Calculations on the (110) face of Ti2CuSb3 (P-4m2, No. 115) with r2SCAN+rVV10 yield a surface energy γ of 0.87 J m-2. Calculations on the (110) surface of HfTeO5 (C2/c) with r2SCAN+rVV10 (remark: may be polar) yield a surface energy γ of 1.61 J m-2. Calculations on the (100) face of barium tritelluride (BaTe3) (P-421m, No. 113) with DFT (r2SCAN) yield a surface energy γ of 0.27 J m-2. With DFT (r2SCAN), we obtain for the (130) face of ThCo2Ni3 (Cmmm, No. 65) a surface energy γ of 2.10 J m-2. With r2SCAN+rVV10, we obtain for the (100) face of cadmium hypophosphite (Cd(H2PO2)2) (C2/c, No. 15) a surface energy γ of 0.12 J m-2. With r2SCAN+rVV10, we obtain for the (210) face of luzonite-type InGa3As4 a surface energy γ of 0.97 J m-2. Calculations on the (111) face of Ca2HfO4 (Pbam, No. 55) with DFT (r2SCAN) yield a surface energy γ of 1.20 J m-2. Calculations on the (311) face of AgCr2Se4 (Fd-3m, No. 227) with DFT (r2SCAN) yield a surface energy γ of 0.63 J m-2. Calculations on the (102) surface of TiS3 (P21/m) with r2SCAN+D4 yield a surface energy γ of 0.26 J m-2. Calculations on the (110) face of GeSiTe3 (P21/c, No. 14) with r2SCAN+D4 yield a surface energy γ of 0.18 J m-2. Calculations on the (11-21) face of Hg5Se4S (P3m1, No. 156) with r2SCAN+rVV10 yield a surface energy γ of 0.30 J m-2. Calculations on the (100) face of pekovite (SrSi2B2O8) with DFT (r2SCAN) yield a surface energy γ of 0.68 J m-2.